Calculated properties

## Ni10PbSiAs2 (space group No. 139)
OFR2 results
calculated VBM–CBM gap: 0.00 eV

## VWFe2, (110) film, about 8 Å thick
WC results
electronic density of states near the Fermi level (within about 0.2 eV): 1.061 states/eV per atom

## Rh3In (space group Pmmn), (100) surface, 9.0 Å film
HSE12 results
calculated VBM–CBM gap: 0.00 eV

## ZrAu3 (space group No. 59), (100) face, film 12.0 angstroms in thickness
mBEEF results
work function φ: 4.77 eV

## Zr2TiS6 (space group No. 164), N substitutional on S (site 2 of 3), sublattice concentration 1/24
DFT (LDA) results
remark: doubtful: it includes the strain energy of another functional's geometry
ΔE_sub: 1.10 eV

## CsMg4Bi3 (space group No. 123)
HISS results
calculated largest gap near EF: 1.251 eV
calculated electronic gap between occupied and empty levels: 1.251 eV

## ScFe4Ga (space group No. 216)
PBEsol+DMFT results
maximum PM-phase persistent d-shell moment: 1.426 μ_B
max. d-shell μ_inst: 2.197 μ_B

## Mg4Rh5Ge (space group P4/mmm), (110) surface, 8.6 Å film
DFT (PBEsol) results
electronic density of states near the Fermi level (within about 0.2 eV): 0.801 states/eV per atom

## CuAg3Zn2Si2S8 (space group No. 5)
DD-RSH-CAM results
calculated VBM–CBM gap: 3.38 eV

## IrB3 (space group P-6m2), (11-20) surface, 4.4 Å film
SG4 results
calculated VBM–CBM gap: 0.00 eV

## B19 TiPd (space group No. 51), (100) face, film 13.6 angstroms in thickness
DFT (r2SCAN) results
calculated VBM–CBM gap: 0.00 eV

## WAlO4 (space group C2/m), (110) surface, 14.5 Å film
DFT (r2SCAN) results
E_surf: 1.63 J m-2

## Mg2AgGaSe4 (space group I-42m), (100) surface, 14.9 Å film
DFT (r2SCAN) results
E_surf: 0.75 J m-2

## YbOBr (space group No. 129), 2D sheet, 1 layer thick
vdW-DF2 results
remark: 4f levels left out
IP: 7.66 eV

## La2AgGa10 (space group No. 12)
DFT (r2SCAN) results
volume per atom: 20.0 Å^3/atom

## Ti3RuCoCu (space group No. 99), W substitutional on Ti (next to 4 Co, 4 Ru and 6 Ti), sublattice concentration 1/12
vdW-DF3-opt1 results
remark: doubtful: it includes the strain energy of another functional's geometry
ΔE_sub: 1.62 eV

## Fe6Co2N, (101) film, about 8 Å thick (on the ordered crystal's own axes), with Cu for the outermost Co
DFT (PBEsol) results
work function φ: 4.77 eV

## Bi3SbSTe5 (space group Cm), neutral Bi vacancy (site 2 of 3), 30-atom cell
MS0 results
remark: doubtful: the moment doesn't fit the electron count, so bands are partly filled on this k-mesh
cell spin magnetic moment: 1.445 μ_B
largest single-site spin moment (m_max): 0.242 μ_B

## Mg2SnZnO4 (space group No. 25), Al substitutional on Zn, sublattice concentration 1/4
r²SCAN+D3(BJ) results
remark: doubtful
cell spin magnetic moment: 0.259 μ_B
largest single-site spin moment (m_max): 0.017 μ_B

## Ti2Mo2Se7Te (space group No. 6)
r²SCAN+rVV10 results
ρ_calc: 6.137 g/cm^3
average distance from each atom to its closest neighbor: 2.552 angstrom
a-axis length: 5.969 angstrom
b-axis lattice constant: 3.450 angstrom
unit cell dimension c: 12.72 angstrom
cell angle beta (conventional cell): 90.02 °

## AgAlO2 (space group No. 194), S substitutional on O, sublattice concentration 1/16
DFT (PBEsol) results
ΔE_sub: 3.88 eV

## Bi2SSeI2, Te substitutional on I (site 2 of 2) in a sheet, sublattice concentration 1/12
r²SCAN+D3(BJ) results
remark: doubtful
conduction band minimum below the vacuum level: 5.99 eV

## TiIn3 (space group I4/mmm), neutral Ti vacancy, 36-atom cell, Ti-rich
DFT (r2SCAN) results
formation energy E_f: 0.87 eV

## AgIn3P2Se2 (space group No. 115), Si substitutional on P, sublattice concentration 1/8
r²SCAN+SOC results
remark: doubtful: it includes the strain energy of another functional's geometry
ΔE_sub: 1.65 eV

## Sc4TiN4 (space group No. 87)
r²SCAN+SOC results
electronic density of states near the Fermi level (within about 0.4 eV): 0.427 states/eV per atom

## SrNi2Ga2 (space group No. 129), (100) face, film 8.4 angstroms in thickness
hybrid DFT (HSE06) results
electronic density of states near the Fermi level (within about 0.2 eV): 0.411 states/eV per atom

## In2PSb (space group No. 156), Si substitutional on P, sublattice concentration 1/9
rev-vdW-DF2 results
electronic density of states near the Fermi level (within about 0.4 eV): 0.141 states/eV per atom

## ZrNb4VN6 (space group No. 146)
HISS results
electronic density of states near the Fermi level (within about 0.4 eV): 0.232 states/eV per atom

## Mg3InAlO6 (space group No. 160), neutral vacancy on the O sublattice (site 6 of 6), 33-atom cell, μi = μi(pure element)
TPSS results
remark: doubtful: it includes the strain energy of another functional's geometry
formation energy E_f: 4.66 eV

## fluorite-type AuIn2, Mg substitutional on Au, sublattice concentration 1/8
DFT (r2SCAN) results
remark: doubtful
ΔE_sub: 1.26 eV

## CdHg4ZnS6 (space group No. 8), (010) face, film 6.1 angstroms in thickness
Stillinger-Weber (force field) results
E_surf: 0.67 J m-2

## Y2BiTe (space group No. 166), (11-20) face, film 8.7 angstroms in thickness
DFT (r2SCAN) results
average distance from each atom to its closest neighbor: 3.052 angstrom
height difference between the highest and lowest nuclei in the film: 7.237 angstrom
shortest nearest-neighbor distance: 2.976 angstrom